rev-vdW-DF2 predicts that an ordered monolayer of the alcohol C4H10O (R-OH → RO* + ½ H2, R = butyl) on clean nickel (111) surface (molecules packed at 4.81 per nm², 1 to a cell) (remark: not checked against measurements; uncertain by about 0.2 μB) has an adsorbate-induced shift in the spin moment of the FM slab of 0.1 μB per molecule.